First-principles data

rhombohedral VMn2GaO6 in R3, (0001) in-plane biaxial strain of +0.8%
functional: r²SCAN
net spin moment: 1.0 Bohr magnetons per atom